compound  system  theory  remark  result
4H-SiC(0001):H (1 H per top Si)  etch step (*C)3Si• + CH3Cl(g) → (*C)3SiCl + CH3(g) (the dangling bond taking Cl from CH3Cl), 0.98 nm² cell  transition-state theory on HSE06-D3(BJ)//r²SCAN+rVV10 with a ωB97M-V cluster correction  r2SCAN+rVV10 missed its lab check on barriers; on the hexagonally stacked one of this polytype's two terraces; semilocal DFT tends to lower or remove radicals' barriers  log10 of the rate of crossing the barrier in s⁻¹ (from the gas at 1 Torr, per free site, 25 °C) 2.5; log10 of the rate of crossing the barrier in s⁻¹ (from the gas at 1 Torr, per free site, 250 °C) 2.9; log10 of the rate of crossing the barrier in s⁻¹ (from the gas at 1 Torr, per free site, 600 °C) 3.3; log10 of the rate constant of crossing the barrier in s⁻¹ (from the adsorbed state, 25 °C) 8.5; log10 of the rate constant of crossing the barrier in s⁻¹ (from the adsorbed state, 250 °C) 9.9
β-Si3N4(0001) with 6.0 NH2 and 6.0 NH per nm²  etch step (*N)2(*NH)TiF + HF(g) → (*N)2TiF2···*NH2 (HF adding across the Ti-N back bond (to *NH); Ti in place of the reacting Si atom), 1.50 nm² cell  transition-state theory on HSE06-D3(BJ)//r²SCAN+rVV10  r2SCAN+rVV10 missed its lab check on barriers  log10 of the rate of crossing the barrier in s⁻¹ (from the gas at 1 Torr, per free site, 250 °C) 1.9; log10 of the rate of crossing the barrier in s⁻¹ (from the gas at 1 Torr, per free site, 600 °C) 2.3; log10 of the rate constant of crossing the barrier in s⁻¹ (from the adsorbed state, 25 °C) 0.0; log10 of the rate constant of crossing the barrier in s⁻¹ (from the adsorbed state, 250 °C) 5.5; log10 of the rate constant of crossing the barrier in s⁻¹ (from the adsorbed state, 600 °C) 8.4
silanol-terminated SiO₂(101) in the α-cristobalite structure, αOH = 4.9 OH/nm² (single silanols only)  reaction O-Mn(C5H5)* + H2 → O-MnH* + CpH (co-reactant's ligand exchange; following O-H* + MnCp2 → O-Mn(C5H5)* + CpH; the grafted Mn is bonded to one O and one OH of the surface), 1.63 nm² cell  transition-state theory on ωB97M-V//r²SCAN+rVV10  r2SCAN+rVV10 missed its lab check on barriers; a lower path may exist; a second program differs on some of this step's energies; the reference surface isn't in its lowest form; the reference surface relaxed to a lower form  log10 of the rate of crossing the barrier in s⁻¹ (from the gas at 1 Torr, per free site, 100 °C) -13.3; log10 of the rate of crossing the barrier in s⁻¹ (from the gas at 1 Torr, per free site, 200 °C) -9.7; log10 of the rate of crossing the barrier in s⁻¹ (from the gas at 1 Torr, per free site, 300 °C) -7.4; log10 of the rate of crossing the barrier in s⁻¹ (from the gas at 1 Torr, per free site, 400 °C) -5.8
silicon (001)-2x1 passivated with hydrogen except at the sites involved  reaction GeH3SiH3(g) → GeH3* + SiH3* (dissociative adsorption) at the two atoms of one dimer (bare Si and bare Si), 2.36 nm² cell  transition-state theory on r²SCAN+rVV10  this method missed its lab check on barriers; a lower path may exist  log10 of the rate of crossing the barrier in s⁻¹ (from the gas at 1 Torr, per free site, 400 °C) -0.9; log10 of the rate of crossing the barrier in s⁻¹ (from the gas at 1 Torr, per free site, 600 °C) -0.2; log10 of the rate of crossing the barrier in s⁻¹ (from the gas at 1 Torr, per free site, 800 °C) 0.2; log10 of the rate of crossing the barrier in s⁻¹ (from the gas at 1 Torr, per free site, 1000 °C) 0.6; log10 of the rate constant of crossing the barrier in s⁻¹ (from the adsorbed state, 400 °C) 6.4; log10 of the rate constant of crossing the barrier in s⁻¹ (from the adsorbed state, 600 °C) 7.8
InN (112̄0) surface, otherwise clean  reaction H2O(g) + CH3* → OH* + CH4(g) (exchange with a surface group; the molecule's H atom bonds to the surface group's C atom, and the rest of the molecule stays on the surface) at a surface In atom, a neighbouring N bears H, 1.40 nm² cell  transition-state theory on RPBE//r²SCAN+rVV10  not checked against measurements  log10 of the rate of crossing the barrier in s⁻¹ (from the gas at 1 Torr, per free site, 400 °C) -2.3; log10 of the rate of crossing the barrier in s⁻¹ (from the gas at 1 Torr, per free site, 550 °C) -1.6; log10 of the rate of crossing the barrier in s⁻¹ (from the gas at 1 Torr, per free site, 700 °C) -1.1; log10 of the rate constant of crossing the barrier in s⁻¹ (from the adsorbed state, 400 °C) 3.6; log10 of the rate constant of crossing the barrier in s⁻¹ (from the adsorbed state, 550 °C) 5.2; log10 of the rate constant of crossing the barrier in s⁻¹ (from the adsorbed state, 700 °C) 6.3
Ge(111), with one H on each top Ge atom  etch step (*Ge)Ge(OH)3 + H2O(g) → *GeH + Ge(OH)4(g) (H2O breaking the last Ge-Ge back bond; once the site has reacted with 2 H2O), 1.25 nm² cell  transition-state theory on rev-vdW-DF2//r²SCAN+rVV10  r2SCAN+rVV10 missed its lab check on barriers  log10 of the rate of crossing the barrier in s⁻¹ (from the gas at 1 Torr, per free site, 25 °C) -17.1; log10 of the rate of crossing the barrier in s⁻¹ (from the gas at 1 Torr, per free site, 250 °C) -9.0; log10 of the rate of crossing the barrier in s⁻¹ (from the gas at 1 Torr, per free site, 600 °C) -4.6; log10 of the rate constant of crossing the barrier in s⁻¹ (from the adsorbed state, 25 °C) -13.5; log10 of the rate constant of crossing the barrier in s⁻¹ (from the adsorbed state, 250 °C) -2.6; log10 of the rate constant of crossing the barrier in s⁻¹ (from the adsorbed state, 600 °C) 3.1
clean (110) face of GaAs  reaction Ga(CH3)3(g) → Ga(CH3)2* + CH3* (dissociative adsorption; Ga(CH3)2 goes to the Bi atom and CH3 to the Ga atom) at two bonded surface atoms (bare Ga and bare Bi), 1.35 nm² cell  transition-state theory on RPBE//r²SCAN+rVV10  r2SCAN+rVV10 missed its lab check on barriers; a barrierless path may exist  log10 of the rate of crossing the barrier in s⁻¹ (from the gas at 1 Torr, per free site, 400 °C) -5.7; log10 of the rate of crossing the barrier in s⁻¹ (from the gas at 1 Torr, per free site, 550 °C) -4.7; log10 of the rate of crossing the barrier in s⁻¹ (from the gas at 1 Torr, per free site, 700 °C) -3.9
GaN(101̄0) with coadsorbed OH (one on each surface Ga) and H (one on each surface N)  etch step *NH + HF(g) → F (on 1 Ga) + *NH-H (HF splitting its H-F bond), 0.99 nm² cell  transition-state theory on rev-vdW-DF2//r²SCAN+rVV10  not checked against measurements  log10 of the rate of crossing the barrier in s⁻¹ (from the gas at 1 Torr, per free site, 250 °C) -7.2; log10 of the rate of crossing the barrier in s⁻¹ (from the gas at 1 Torr, per free site, 600 °C) -3.3; log10 of the rate constant of crossing the barrier in s⁻¹ (from the adsorbed state, 25 °C) -16.8; log10 of the rate constant of crossing the barrier in s⁻¹ (from the adsorbed state, 250 °C) -4.2; log10 of the rate constant of crossing the barrier in s⁻¹ (from the adsorbed state, 600 °C) 2.6
−3.0% biaxially strained clean GaAs(110)  reaction AsH3(g) → AsH2* + H* (dissociative adsorption; AsH2 goes to the Ga atom and H to the As atom) at two bonded surface atoms (bare Ga and bare As), 1.27 nm² cell  transition-state theory on ωB97M-V//r²SCAN+rVV10  r2SCAN+rVV10 missed its lab check on barriers  log10 of the rate of crossing the barrier in s⁻¹ (from the gas at 1 Torr, per free site, 400 °C) -3.8; log10 of the rate of crossing the barrier in s⁻¹ (from the gas at 1 Torr, per free site, 550 °C) -2.6; log10 of the rate of crossing the barrier in s⁻¹ (from the gas at 1 Torr, per free site, 700 °C) -1.7; log10 of the rate constant of crossing the barrier in s⁻¹ (from the adsorbed state, 400 °C) 2.1; log10 of the rate constant of crossing the barrier in s⁻¹ (from the adsorbed state, 550 °C) 4.1; log10 of the rate constant of crossing the barrier in s⁻¹ (from the adsorbed state, 700 °C) 5.5
hydroxylated bixbyite In2O3(111), with 3.4 bridging OH per nm²  reaction O-Ga(NMe2)2* + H2O → O-Ga(NMe2)(OH)* + HNMe2 (co-reactant's ligand exchange; following O-H* + Ga(NMe2)3 → O-Ga(NMe2)2* + HNMe2; the grafted Ga is bonded to two O of the surface), 1.78 nm² cell  transition-state theory on HSE06-D3(BJ)//r²SCAN+rVV10  r2SCAN+rVV10 missed its lab check on barriers; a higher saddle may lie on the way; the barrier may be largely the molecule's release from another site  log10 of the rate of crossing the barrier in s⁻¹ (from the gas at 1 Torr, per free site, 300 °C) -1.0; log10 of the rate of crossing the barrier in s⁻¹ (from the gas at 1 Torr, per free site, 400 °C) -0.5; log10 of the rate constant of crossing the barrier in s⁻¹ (from the adsorbed state, 100 °C) -7.0; log10 of the rate constant of crossing the barrier in s⁻¹ (from the adsorbed state, 200 °C) -2.7; log10 of the rate constant of crossing the barrier in s⁻¹ (from the adsorbed state, 300 °C) 0.1; log10 of the rate constant of crossing the barrier in s⁻¹ (from the adsorbed state, 400 °C) 2.1
α-AlF₃(011̄2) plus one AlF₃ unit  ligand transfer F* + BCl3 → Cl* + BFCl2, which hands Cl to the added Al atom (originally bonded to 5 F; already with 1 Cl in place of as many F), 1.92 nm² cell  transition-state theory on HSE06-D3(BJ)//r²SCAN+rVV10  r2SCAN+rVV10 missed its lab check on barriers; a higher saddle may lie on the way; the barrier may be largely the molecule's release from another site; the saddle may be that of another motion  log10 of the rate of crossing the barrier in s⁻¹ (from the gas at 1 Torr, per free site, 150 °C) -4.4; log10 of the rate of crossing the barrier in s⁻¹ (from the gas at 1 Torr, per free site, 250 °C) -3.3; log10 of the rate of crossing the barrier in s⁻¹ (from the gas at 1 Torr, per free site, 350 °C) -2.5; log10 of the rate constant of crossing the barrier in s⁻¹ (from the adsorbed state, 150 °C) -3.6; log10 of the rate constant of crossing the barrier in s⁻¹ (from the adsorbed state, 250 °C) -0.2; log10 of the rate constant of crossing the barrier in s⁻¹ (from the adsorbed state, 350 °C) 2.0
Si0.5Ge0.5(100)-(2×1), with one F on each dimer atom  etch step F2(g) → F (on a further Ge) + F (on the site's neighbour Si and a further Ge), with the surface's Si-Ge parted (the first reaction of F2 near the Si-Si back bond of (*Si)2SiF2; once the site has reacted with 1 F2), near the site: one Si that starts bonded to Si at 2.33, Ge at 2.39, Ge at 2.39 and Ge at 2.40 Å, 1.22 nm² cell  transition-state theory on r²SCAN+rVV10  this method missed its lab check on barriers; another bond may react more easily; one random arrangement of the alloy  log10 of the rate of crossing the barrier in s⁻¹ (from the gas at 1 Torr, per free site, 250 °C) 4.5; log10 of the rate of crossing the barrier in s⁻¹ (from the gas at 1 Torr, per free site, 600 °C) 4.2; log10 of the rate constant of crossing the barrier in s⁻¹ (from the adsorbed state, 25 °C) 11.7; log10 of the rate constant of crossing the barrier in s⁻¹ (from the adsorbed state, 250 °C) 12.1
otherwise H-covered diamond(001)-2×1  reaction H(g) + SiH2Cl* → SiH2* + HCl(g) (abstraction by a radical) at a surface C atom, a neighbouring C bears H, 1.01 nm² cell  transition-state theory on rev-vdW-DF2//r²SCAN+rVV10  r2SCAN+rVV10 missed its lab check on barriers  log10 of the rate of crossing the barrier in s⁻¹ (from the gas at 1 Torr, per free site, 700 °C) 3.8; log10 of the rate of crossing the barrier in s⁻¹ (from the gas at 1 Torr, per free site, 900 °C) 4.1; log10 of the rate of crossing the barrier in s⁻¹ (from the gas at 1 Torr, per free site, 1100 °C) 4.3
TiO₂ (rutile, P4₂/mnm, clean (110) surface)  ligand transfer O* + MoF6 → O-MoF5* + F*, which hands F to a top Ti atom (originally bonded to 5 O), 1.15 nm² cell  transition-state theory on rev-vdW-DF2//r²SCAN+rVV10  not checked against measurements; a barrierless path may exist; sensitive to the slab's thickness  log10 of the rate of crossing the barrier in s⁻¹ (from the gas at 1 Torr, per free site, 150 °C) 1.3; log10 of the rate of crossing the barrier in s⁻¹ (from the gas at 1 Torr, per free site, 250 °C) 1.2; log10 of the rate of crossing the barrier in s⁻¹ (from the gas at 1 Torr, per free site, 350 °C) 1.2
bare Ta(110) surface  etch step SF6(g) → F (on 2 Ta) + 4 F (each on 3 Ta) + SF (on 4 Ta) (SF6 breaking its S-F bond), 1.23 nm² cell  transition-state theory on rev-vdW-DF2//r²SCAN+rVV10  not checked against measurements  log10 of the rate of crossing the barrier in s⁻¹ (from the gas at 1 Torr, per free site, 250 °C) 4.6; log10 of the rate of crossing the barrier in s⁻¹ (from the gas at 1 Torr, per free site, 600 °C) 4.3
hydrogen-terminated Ge(001)-2×1 surface  reaction GeCl2(g) + H* → GeHCl2* (insertion in a surface bond) at a surface Sn atom next to Ge, 2.56 nm² cell  transition-state theory on HSE06-D3(BJ)//r²SCAN+rVV10  not checked against measurements  log10 of the rate of crossing the barrier in s⁻¹ (from the gas at 1 Torr, per free site, 300 °C) -0.3; log10 of the rate of crossing the barrier in s⁻¹ (from the gas at 1 Torr, per free site, 400 °C) 0.0; log10 of the rate of crossing the barrier in s⁻¹ (from the gas at 1 Torr, per free site, 500 °C) 0.2; log10 of the rate constant of crossing the barrier in s⁻¹ (from the adsorbed state, 300 °C) 3.6; log10 of the rate constant of crossing the barrier in s⁻¹ (from the adsorbed state, 400 °C) 5.0; log10 of the rate constant of crossing the barrier in s⁻¹ (from the adsorbed state, 500 °C) 6.0
clean GaSb(110)  etch step HF(g) → F (on 1 Ga) + H (on 1 Sb) (HF splitting its H-F bond, starting over Ga and Sb), 1.58 nm² cell  transition-state theory on r²SCAN+rVV10  not checked against measurements  log10 of the rate of crossing the barrier in s⁻¹ (from the gas at 1 Torr, per free site, 25 °C) 3.9; log10 of the rate of crossing the barrier in s⁻¹ (from the gas at 1 Torr, per free site, 250 °C) 3.5; log10 of the rate of crossing the barrier in s⁻¹ (from the gas at 1 Torr, per free site, 600 °C) 3.4; log10 of the rate constant of crossing the barrier in s⁻¹ (from the adsorbed state, 25 °C) 5.9; log10 of the rate constant of crossing the barrier in s⁻¹ (from the adsorbed state, 250 °C) 8.6; log10 of the rate constant of crossing the barrier in s⁻¹ (from the adsorbed state, 600 °C) 10.0
fluorinated (101̄0) facet of wurtzite-phase ZnO carrying 11.9 F per square nanometre  ligand transfer F* + CF3COOH → CF3COO* + HF, which hands CF3COO to a top Zn atom (originally bonded to 4 F and 1 O), 1.34 nm² cell  transition-state theory on rev-vdW-DF2//r²SCAN+rVV10  r2SCAN+rVV10 missed its lab check on barriers; a lower path may exist; the barrier may be largely the molecule's release from another site; the products lie above the transition state; the saddle may be that of another motion; the surface is metastable, as it has a lower form  log10 of the rate of crossing the barrier in s⁻¹ (from the gas at 1 Torr, per free site, 150 °C) 1.7; log10 of the rate of crossing the barrier in s⁻¹ (from the gas at 1 Torr, per free site, 250 °C) 1.3; log10 of the rate of crossing the barrier in s⁻¹ (from the gas at 1 Torr, per free site, 350 °C) 1.1; log10 of the rate constant of crossing the barrier in s⁻¹ (from the adsorbed state, 150 °C) 6.0; log10 of the rate constant of crossing the barrier in s⁻¹ (from the adsorbed state, 250 °C) 7.2; log10 of the rate constant of crossing the barrier in s⁻¹ (from the adsorbed state, 350 °C) 8.1